First-principles data

According to PBEsol on HSE06 geometries, Hf on Al's site next to interstitial O in α-Al2O3 (R-3c) (charge +2, spin 1/2, about C1 symmetry, nucleus: Hf with 7 O at 1.98 to 2.45 Å, part of the defect, 2.45 Å from the atom with the most spin) (remark: the isotropic part lacks core polarization) has a ¹⁷⁷Hf isotropic hyperfine parameter a_iso of -3.17 MHz and a ¹⁷⁷Hf anisotropic hyperfine parameter b (A∥ = a + 2b) of -0.29 MHz.

According to r2SCAN+rVV10//rev-vdW-DF2, Ir(PF3)4 on P-precovered Ir(111) (5.0 P/nm²) (supercell area of 1.61 nm²) (remark: the same calculation in rev-vdW-DF2 missed its lab check on clean surfaces; an adsorbed state may be short-lived; the clean surface was searched harder than the layer) has a change in E_ads with respect to the pristine surface (positive = less strongly bound) of 1.23 eV.